Calculations on B2SbAs (space group P-4m2) (in the unit cell of B2SbP) with DFT (PBE) yield a theoretical E_gap of 0.75 eV.
Calculations on Bi4Sn (space group I4/mmm) with DFT (PBE) yield a cell volume per atom of 31.4 Å^3/atom.
With DFT (PBE), we obtain for ordered Cd0.2Hg0.2Zn0.6Te (space group Cm) (Cm-ordered, unlike-pair fraction 67%) a cell volume per atom of 32.4 Å^3/atom.
With r2SCAN meta-GGA, we obtain for ordered MnNi2In0.5Ga0.5 (space group R-3m) (-2.4% uniaxial deformation along [1-100]) an electronic density of states near the Fermi level (within about 0.2 eV) of 0.530 states/eV per atom, a spin polarization P close to the Fermi level of -33.21 % and a largest atomic spin magnetic moment of 3.740 Bohr magnetons.
Calculations on a sheet of CdBi2S4 with DFT-LDA yield an electron affinity χ of 5.62 eV.
With PET-OMAD-S+D3(BJ) (machine-learned potential), we obtain for In4PAs3 (space group Cmm2) (+2.4% biaxial strain in the (100) plane) a strain energy of 10.45 meV/atom and an average in-plane stress (σ_xx + σ_yy)/2 (tensile > 0) of 2.585 GPa.
With optB88-vdW, we obtain for ordered Ba0.5Sr0.5HfO3 (space group P4/mmm) (at 4.5 GPa) (remark: doubtful) a hole eff. mass (directional harmonic avg.) of 1.253 m_e.
With DFT (PBE), we obtain for a 2D form of ordered In0.5Ga0.5S0.25Se0.75 a unit-cell parameter a of 3.900 angstrom, a lattice parameter b of 6.751 angstrom, an average nearest-neighbor distance ⟨d_NN⟩ of 2.544 angstrom and a height difference Δz between the highest and lowest atoms of 5.174 angstrom.
With DFT (PBE), we obtain for Ag2CuSn (space group P21/m) a unit-cell parameter a of 4.967 angstrom, a lattice parameter b of 4.660 angstrom, a c-axis length of 6.185 angstrom, a density ρ of 9.233 g/cm3, an average nearest-neighbor distance ⟨d_NN⟩ of 2.793 angstrom and a β angle of the conventional unit cell of 90.06 deg.
With DFT (PBEsol), we obtain for Tc2N3F3 (space group C2) (remark: doubtful) an average nearest-neighbor distance ⟨d_NN⟩ of 1.821 angstrom.
Calculations on Sr2HfSnO6 (space group P4/mmm) with DFT (PBE) yield a cell volume per atom of 14.0 Å^3/atom.
With DFT (PBEsol), we obtain for Nb7V (space group P2/m) (+1.6% uniaxial deformation along [010]) an electronic density of states near the Fermi level (within about 0.2 eV) of 1.495 states/eV per atom, a strain energy of 0.833 meV/atom and a stress along the uniaxial loading direction (positive for tension) of 0.818 GPa.